Relaxed structures from a DFT study of SiH3N(CH3)2 adsorbed on Si-terminated Mo3Si(110) precovered with 8.9 Cl per nm²

They can include metastable forms and reference structures, such as a clean host or a free molecule. Learned potentials proposed many of the starting structures, and made any amorphous part.

A slab (C2Cl12H9Mo48NSi25), relaxed in rev-vdW-DF2 with the first 32 atoms held:
97
Lattice="11.9807 0 0 -3.9936 11.2955 0 0 0 27.5" pbc="T T F"
Si 5.99 0 6
Si 9.984 1.412 6
Si 1.997 2.824 6
Si 5.99 4.236 6
Si -1.997 5.648 6
Si 1.997 7.06 6
Si 5.99 8.472 6
Si -1.997 9.884 6
Mo 0.499 0.706 6.865
Mo 3.494 0.706 6.865
Mo -0.499 3.53 6.865
Mo 8.486 3.53 6.865
Mo 4.493 6.354 6.865
Mo 7.488 6.354 6.865
Mo 0.499 9.178 6.865
Mo 3.494 9.178 6.865
Mo 7.987 0.706 7.729
Mo 5.99 2.118 7.729
Mo 3.994 3.53 7.729
Mo 1.997 4.942 7.729
Mo 0 6.354 7.729
Mo -1.997 7.766 7.729
Mo 7.987 9.178 7.729
Mo 5.99 10.589 7.729
Mo 1.498 2.118 8.594
Mo 10.483 2.118 8.594
Mo 6.489 4.942 8.594
Mo 9.485 4.942 8.594
Mo 2.496 7.766 8.594
Mo 5.491 7.766 8.594
Mo -1.498 10.589 8.594
Mo 1.498 10.589 8.594
Si 4.016 1.4 9.45
Si 7.976 2.799 9.417
Si -0.023 4.257 9.406
Si 3.984 5.644 9.447
Si 8.01 7.046 9.45
Si -0.012 8.445 9.418
Si 3.971 9.904 9.406
Si 7.977 11.291 9.447
Mo 9.421 0.62 10.341
Mo 5.452 3.477 10.332
Mo 2.542 3.572 10.311
Mo 1.433 6.268 10.342
Mo -2.536 9.125 10.331
Mo 6.537 9.218 10.312
Mo 6.537 0.785 10.438
Mo -1.451 6.433 10.444
Mo 1.998 0.709 11.133
Mo 0.033 2.128 11.083
Mo 9.964 3.507 11.088
Mo 7.946 4.911 11.13
Mo 5.991 6.356 11.136
Mo 4.028 7.775 11.084
Mo 1.977 9.154 11.089
Mo -0.041 10.559 11.127
Mo 0.389 4.686 12.01
Mo 3.557 4.982 12.037
Mo 4.385 10.332 12.008
Mo 7.551 10.631 12.037
Mo 4.378 2.059 12.054
Mo 8.371 7.707 12.053
Mo 7.675 2.375 12.157
Mo -0.311 8.024 12.159
Si 10.057 1.436 12.636
Si 2.068 7.083 12.636
Si 1.927 11.207 12.744
Si 5.931 4.283 12.847
Si 9.911 5.557 12.753
Si -2.054 9.933 12.842
Si 2.016 2.83 12.852
Si 6.012 8.476 12.859
Cl 4.816 1.019 14.338
Cl -0.659 4.691 14.311
Cl 8.801 6.674 14.341
Cl 3.348 10.333 14.31
Cl 10.839 0.535 14.409
Cl 2.849 6.181 14.408
Cl 7.939 2.283 14.497
Cl -0.06 7.928 14.5
Cl 1.824 2.569 14.932
Cl 5.876 4.668 14.912
Cl 5.82 8.214 14.941
Cl -2.104 10.337 14.904
H 1.457 9.938 16.569
H 6.925 0.589 16.766
H -0.168 9.995 17.293
C 0.875 10.313 17.429
N 4.955 0.465 17.504
H 6.316 2.073 17.539
H 2.368 0.801 17.589
C 6.312 0.975 17.599
H 3.814 2.812 17.599
Si 3.625 1.419 18.094
H 1.277 9.825 18.34
H 6.805 0.672 18.545
H 3.562 1.461 19.595

A slab (C2Cl12H9Mo48NSi25), relaxed in rev-vdW-DF2 with the first 32 atoms held:
97
Lattice="11.9807 0 0 -3.9936 11.2955 0 0 0 27.5" pbc="T T F"
Si 5.99 0 6
Si 9.984 1.412 6
Si 1.997 2.824 6
Si 5.99 4.236 6
Si -1.997 5.648 6
Si 1.997 7.06 6
Si 5.99 8.472 6
Si -1.997 9.884 6
Mo 0.499 0.706 6.865
Mo 3.494 0.706 6.865
Mo -0.499 3.53 6.865
Mo 8.486 3.53 6.865
Mo 4.493 6.354 6.865
Mo 7.488 6.354 6.865
Mo 0.499 9.178 6.865
Mo 3.494 9.178 6.865
Mo 7.987 0.706 7.729
Mo 5.99 2.118 7.729
Mo 3.994 3.53 7.729
Mo 1.997 4.942 7.729
Mo 0 6.354 7.729
Mo -1.997 7.766 7.729
Mo 7.987 9.178 7.729
Mo 5.99 10.589 7.729
Mo 1.498 2.118 8.594
Mo 10.483 2.118 8.594
Mo 6.489 4.942 8.594
Mo 9.485 4.942 8.594
Mo 2.496 7.766 8.594
Mo 5.491 7.766 8.594
Mo -1.498 10.589 8.594
Mo 1.498 10.589 8.594
Si 4.021 1.397 9.406
Si 7.966 2.804 9.417
Si -0.019 4.253 9.448
Si 3.994 5.637 9.448
Si 8.015 7.045 9.406
Si -0.02 8.452 9.417
Si 3.974 9.9 9.45
Si 7.987 11.285 9.448
Mo 9.448 0.651 10.331
Mo 5.432 3.441 10.343
Mo 2.52 3.588 10.312
Mo 1.461 6.299 10.332
Mo -2.556 9.089 10.341
Mo 6.512 9.235 10.312
Mo 6.548 0.775 10.443
Mo -1.439 6.425 10.441
Mo 1.995 0.742 11.084
Mo 0.003 2.121 11.134
Mo 9.969 3.481 11.126
Mo 7.971 4.915 11.088
Mo 5.989 6.389 11.084
Mo 3.997 7.768 11.136
Mo 1.982 9.129 11.129
Mo -0.015 10.563 11.088
Mo 4.286 1.929 12.011
Mo 3.513 5.014 12.038
Mo 8.28 7.578 12.009
Mo 7.505 10.663 12.037
Mo 0.48 4.811 12.051
Mo 4.477 10.461 12.054
Mo 7.668 2.38 12.155
Mo -0.319 8.031 12.155
Si 5.99 4.313 12.637
Si -1.999 9.961 12.636
Si 9.919 5.551 12.747
Si 10.052 1.376 12.842
Si 2.062 7.02 12.844
Si 1.935 11.196 12.752
Si 1.995 2.848 12.857
Si 5.989 8.494 12.86
Cl 4.641 0.94 14.31
Cl -0.643 4.878 14.331
Cl 8.637 6.602 14.309
Cl 3.358 10.521 14.34
Cl 4.885 4.749 14.411
Cl -3.109 10.4 14.409
Cl 7.488 2.581 14.492
Cl -0.495 8.252 14.494
Cl 10.441 1.468 14.904
Cl 1.815 2.583 14.943
Cl 2.439 7.094 14.911
Cl 5.806 8.222 14.942
H 7.884 5.079 16.917
H -0.482 6.672 16.941
H 0.467 4.452 17.101
H -2.213 6.927 17.284
H 8.872 2.855 17.362
N -1.545 4.938 17.488
H -0.565 3.075 17.566
C -1.318 6.37 17.596
Si 8.84 4.291 17.747
C -0.363 4.138 17.758
H -1.062 6.674 18.631
H -0.015 4.246 18.806
H 8.399 4.397 19.179

A slab (C2Cl12H9Mo48NSi25), relaxed in rev-vdW-DF2 with the first 32 atoms held:
97
Lattice="11.9807 0 0 -3.9936 11.2955 0 0 0 27.5" pbc="T T F"
Si 5.99 0 6
Si 9.984 1.412 6
Si 1.997 2.824 6
Si 5.99 4.236 6
Si -1.997 5.648 6
Si 1.997 7.06 6
Si 5.99 8.472 6
Si -1.997 9.884 6
Mo 0.499 0.706 6.865
Mo 3.494 0.706 6.865
Mo -0.499 3.53 6.865
Mo 8.486 3.53 6.865
Mo 4.493 6.354 6.865
Mo 7.488 6.354 6.865
Mo 0.499 9.178 6.865
Mo 3.494 9.178 6.865
Mo 7.987 0.706 7.729
Mo 5.99 2.118 7.729
Mo 3.994 3.53 7.729
Mo 1.997 4.942 7.729
Mo 0 6.354 7.729
Mo -1.997 7.766 7.729
Mo 7.987 9.178 7.729
Mo 5.99 10.589 7.729
Mo 1.498 2.118 8.594
Mo 10.483 2.118 8.594
Mo 6.489 4.942 8.594
Mo 9.485 4.942 8.594
Mo 2.496 7.766 8.594
Mo 5.491 7.766 8.594
Mo -1.498 10.589 8.594
Mo 1.498 10.589 8.594
Si 11.958 0.013 9.45
Si 4.004 1.415 9.447
Si 8.01 2.803 9.406
Si 0.011 4.261 9.416
Si 3.971 5.661 9.448
Si 7.997 7.064 9.448
Si 0.023 8.451 9.406
Si 4.005 9.91 9.418
Mo 6.554 0.792 10.342
Mo 5.445 3.489 10.311
Mo 2.535 3.582 10.332
Mo -1.434 6.44 10.342
Mo -2.543 9.137 10.312
Mo 6.53 9.231 10.331
Mo 9.439 0.628 10.444
Mo 1.45 6.275 10.441
Mo 1.996 0.702 11.135
Mo 0.041 2.148 11.128
Mo 10.003 3.554 11.087
Mo 7.953 4.932 11.084
Mo 5.989 6.35 11.135
Mo 4.035 7.797 11.129
Mo 2.017 9.202 11.088
Mo -0.034 10.579 11.084
Mo 4.431 2.077 12.037
Mo 7.596 2.376 12.011
Mo 3.613 5.003 12.05
Mo 8.423 7.725 12.039
Mo -0.391 8.024 12.009
Mo 7.604 10.647 12.054
Mo 0.308 4.683 12.153
Mo 4.307 10.334 12.157
Si 9.91 5.624 12.637
Si 1.924 11.271 12.636
Si 2.068 7.15 12.746
Si 10.058 1.504 12.752
Si 2.054 2.772 12.842
Si 6.047 8.424 12.842
Si 5.968 4.229 12.859
Si -2.018 9.878 12.861
Cl 11.171 0.391 14.34
Cl 8.653 2.377 14.309
Cl 3.162 6.018 14.33
Cl 0.653 8.012 14.307
Cl 5.138 0.872 14.411
Cl 9.132 6.525 14.411
Cl 0.05 4.778 14.49
Cl 4.06 10.446 14.498
Cl 2.111 2.395 14.907
Cl 6.156 4.488 14.945
Cl 6.095 8.028 14.909
Cl -1.823 10.139 14.943
H 3.412 8.528 16.551
H 4.561 6.415 16.934
H 1.733 8.735 17.12
H -0.036 6.827 17.216
C 2.701 8.271 17.356
N 2.565 6.83 17.465
H 1.116 4.662 17.555
H 3.672 5.047 17.655
C 3.819 6.136 17.702
Si 1.053 6.102 17.927
H 3.083 8.726 18.293
H 4.253 6.388 18.691
H 0.79 6.197 19.404

A slab (C2Cl12H9Mo48NSi25), relaxed in rev-vdW-DF2 with the first 32 atoms held:
97
Lattice="11.9807 0 0 -3.9936 11.2955 0 0 0 27.5" pbc="T T F"
Si 5.99 0 6
Si 9.984 1.412 6
Si 1.997 2.824 6
Si 5.99 4.236 6
Si -1.997 5.648 6
Si 1.997 7.06 6
Si 5.99 8.472 6
Si -1.997 9.884 6
Mo 0.499 0.706 6.865
Mo 3.494 0.706 6.865
Mo -0.499 3.53 6.865
Mo 8.486 3.53 6.865
Mo 4.493 6.354 6.865
Mo 7.488 6.354 6.865
Mo 0.499 9.178 6.865
Mo 3.494 9.178 6.865
Mo 7.987 0.706 7.729
Mo 5.99 2.118 7.729
Mo 3.994 3.53 7.729
Mo 1.997 4.942 7.729
Mo 0 6.354 7.729
Mo -1.997 7.766 7.729
Mo 7.987 9.178 7.729
Mo 5.99 10.589 7.729
Mo 1.498 2.118 8.594
Mo 10.483 2.118 8.594
Mo 6.489 4.942 8.594
Mo 9.485 4.942 8.594
Mo 2.496 7.766 8.594
Mo 5.491 7.766 8.594
Mo -1.498 10.589 8.594
Mo 1.498 10.589 8.594
Si 11.958 0.013 9.45
Si 4.004 1.415 9.447
Si 8.01 2.803 9.406
Si 0.011 4.261 9.416
Si 3.971 5.66 9.448
Si 7.997 7.064 9.448
Si 0.023 8.45 9.406
Si 4.005 9.91 9.418
Mo 6.554 0.792 10.342
Mo 5.445 3.489 10.311
Mo 2.535 3.582 10.332
Mo -1.434 6.44 10.342
Mo -2.543 9.137 10.313
Mo 6.529 9.231 10.331
Mo 9.439 0.627 10.444
Mo 1.45 6.274 10.441
Mo 1.995 0.702 11.135
Mo 0.041 2.148 11.128
Mo 10.003 3.554 11.087
Mo 7.953 4.932 11.084
Mo 5.989 6.35 11.135
Mo 4.035 7.797 11.129
Mo 2.017 9.202 11.088
Mo -0.034 10.579 11.084
Mo 4.431 2.077 12.037
Mo 7.596 2.376 12.011
Mo 3.613 5.002 12.05
Mo 8.423 7.725 12.039
Mo -0.391 8.024 12.008
Mo 7.604 10.646 12.054
Mo 0.309 4.683 12.153
Mo 4.307 10.333 12.158
Si 9.91 5.624 12.637
Si 1.925 11.271 12.636
Si 2.067 7.15 12.745
Si 10.058 1.504 12.753
Si 2.054 2.772 12.842
Si 6.047 8.423 12.842
Si 5.968 4.229 12.858
Si -2.018 9.878 12.861
Cl 11.171 0.389 14.34
Cl 8.652 2.375 14.309
Cl 3.161 6.015 14.329
Cl 0.654 8.013 14.307
Cl 5.137 0.873 14.41
Cl 9.131 6.525 14.41
Cl 0.049 4.779 14.49
Cl 4.058 10.443 14.498
Cl 2.111 2.396 14.908
Cl 6.157 4.486 14.945
Cl 6.093 8.024 14.909
Cl -1.822 10.139 14.943
H 3.474 8.427 16.541
H 4.566 6.291 16.939
H 1.802 8.684 17.111
H -0.018 6.827 17.214
C 2.757 8.195 17.348
N 2.581 6.758 17.467
H 1.073 4.632 17.564
H 3.639 4.947 17.657
C 3.816 6.031 17.706
Si 1.05 6.075 17.93
H 3.153 8.644 18.282
H 4.255 6.27 18.695
H 0.788 6.183 19.406

A slab (C2Cl12H9Mo48NSi25), relaxed in rev-vdW-DF2 with the first 32 atoms held:
97
Lattice="11.9807 0 0 -3.9936 11.2955 0 0 0 27.5" pbc="T T F"
Si 5.99 0 6
Si 9.984 1.412 6
Si 1.997 2.824 6
Si 5.99 4.236 6
Si -1.997 5.648 6
Si 1.997 7.06 6
Si 5.99 8.472 6
Si -1.997 9.884 6
Mo 0.499 0.706 6.865
Mo 3.494 0.706 6.865
Mo -0.499 3.53 6.865
Mo 8.486 3.53 6.865
Mo 4.493 6.354 6.865
Mo 7.488 6.354 6.865
Mo 0.499 9.178 6.865
Mo 3.494 9.178 6.865
Mo 7.987 0.706 7.729
Mo 5.99 2.118 7.729
Mo 3.994 3.53 7.729
Mo 1.997 4.942 7.729
Mo 0 6.354 7.729
Mo -1.997 7.766 7.729
Mo 7.987 9.178 7.729
Mo 5.99 10.589 7.729
Mo 1.498 2.118 8.594
Mo 10.483 2.118 8.594
Mo 6.489 4.942 8.594
Mo 9.485 4.942 8.594
Mo 2.496 7.766 8.594
Mo 5.491 7.766 8.594
Mo -1.498 10.589 8.594
Mo 1.498 10.589 8.594
Si 4.018 1.406 9.409
Si 7.968 2.819 9.411
Si -0.016 4.25 9.45
Si 4.001 5.63 9.45
Si 8.016 7.048 9.405
Si -0.026 8.457 9.416
Si 3.979 9.902 9.448
Si -3.991 11.286 9.447
Mo 9.451 0.651 10.33
Mo 2.528 3.582 10.322
Mo 1.462 6.296 10.324
Mo -2.55 9.098 10.347
Mo 6.514 9.239 10.313
Mo 6.546 0.802 10.396
Mo 5.43 3.421 10.38
Mo -1.44 6.428 10.435
Mo 2.003 0.753 11.097
Mo 0 2.122 11.13
Mo 9.971 3.484 11.122
Mo 7.976 4.92 11.088
Mo 5.99 6.396 11.083
Mo 3.995 7.763 11.13
Mo 1.987 9.119 11.1
Mo -0.002 10.583 11.108
Mo 0.48 4.838 12.046
Mo 3.503 5.019 12.044
Mo 8.27 7.583 12.011
Mo 4.47 10.473 12.042
Mo 7.519 10.672 12.035
Mo 4.301 1.845 12.134
Mo -0.31 8.025 12.144
Mo 7.681 2.389 12.154
Si 6.011 4.325 12.637
Si -1.994 9.964 12.641
Si 9.891 5.58 12.741
Si 1.98 11.189 12.657
Si 10.043 1.365 12.845
Si 2.051 7.022 12.845
Si 1.959 2.849 12.852
Si 5.978 8.514 12.856
Cl -0.716 4.894 14.315
Cl 8.603 6.666 14.319
Cl 4.877 4.83 14.369
Cl -3.096 10.424 14.409
Cl 3.158 10.626 14.359
Cl 4.5 1.445 14.464
Cl 7.535 2.68 14.485
Cl -0.501 8.272 14.482
Cl 10.402 1.422 14.915
Cl 1.634 2.694 14.924
Cl 2.437 7.127 14.911
Cl 5.771 8.297 14.941
H 7.846 5.166 16.922
H -0.481 6.686 16.938
H 0.424 4.454 17.124
H -2.208 6.979 17.266
H 8.791 2.925 17.373
N -1.583 4.976 17.483
H -0.641 3.095 17.572
C -1.328 6.404 17.587
C -0.42 4.153 17.768
Si 8.789 4.364 17.752
H -1.073 6.707 18.623
H -0.086 4.252 18.821
H 8.358 4.486 19.186

A slab (Cl12Mo48Si24), relaxed in rev-vdW-DF2 with the first 32 atoms held:
84
Lattice="11.9807 0 0 -3.9936 11.2955 0 0 0 27.5" pbc="T T F"
Si 5.99 0 6
Si 9.984 1.412 6
Si 1.997 2.824 6
Si 5.99 4.236 6
Si -1.997 5.648 6
Si 1.997 7.06 6
Si 5.99 8.472 6
Si -1.997 9.884 6
Mo 0.499 0.706 6.865
Mo 3.494 0.706 6.865
Mo -0.499 3.53 6.865
Mo 8.486 3.53 6.865
Mo 4.493 6.354 6.865
Mo 7.488 6.354 6.865
Mo 0.499 9.178 6.865
Mo 3.494 9.178 6.865
Mo 7.987 0.706 7.729
Mo 5.99 2.118 7.729
Mo 3.994 3.53 7.729
Mo 1.997 4.942 7.729
Mo 0 6.354 7.729
Mo -1.997 7.766 7.729
Mo 7.987 9.178 7.729
Mo 5.99 10.589 7.729
Mo 1.498 2.118 8.594
Mo 10.483 2.118 8.594
Mo 6.489 4.942 8.594
Mo 9.485 4.942 8.594
Mo 2.496 7.766 8.594
Mo 5.491 7.766 8.594
Mo -1.498 10.589 8.594
Mo 1.498 10.589 8.594
Si 11.957 0.012 9.448
Si 4.004 1.416 9.447
Si 8.01 2.802 9.405
Si 0.012 4.261 9.417
Si 3.97 5.66 9.448
Si 7.997 7.064 9.447
Si 0.023 8.45 9.405
Si 4.005 9.909 9.417
Mo 6.554 0.792 10.344
Mo 5.445 3.489 10.313
Mo 2.535 3.582 10.334
Mo -1.433 6.439 10.344
Mo -2.542 9.137 10.312
Mo 6.529 9.23 10.334
Mo 9.438 0.628 10.444
Mo 1.451 6.275 10.444
Mo 1.994 0.701 11.133
Mo 0.04 2.148 11.127
Mo 10.003 3.553 11.086
Mo 7.952 4.931 11.082
Mo 5.988 6.349 11.132
Mo 4.034 7.796 11.127
Mo 2.016 9.201 11.087
Mo -0.035 10.578 11.082
Mo 4.43 2.074 12.036
Mo 7.599 2.376 12.01
Mo 8.424 7.724 12.037
Mo -0.389 8.024 12.01
Mo 3.612 5.005 12.052
Mo 7.605 10.65 12.053
Mo 0.308 4.684 12.155
Mo 4.303 10.332 12.155
Si 9.908 5.62 12.637
Si 1.921 11.269 12.636
Si 10.058 1.504 12.754
Si 2.051 2.769 12.841
Si 2.071 7.151 12.754
Si 6.045 8.417 12.842
Si 5.969 4.231 12.86
Si -2.018 9.879 12.86
Cl 11.165 0.382 14.338
Cl 8.652 2.371 14.308
Cl 3.172 6.023 14.338
Cl 0.664 8.018 14.309
Cl 5.137 0.883 14.403
Cl 9.129 6.53 14.403
Cl 0.054 4.784 14.489
Cl 4.051 10.435 14.489
Cl 2.104 2.385 14.9
Cl 6.163 4.491 14.937
Cl 6.09 8.025 14.899
Cl -1.823 10.141 14.937
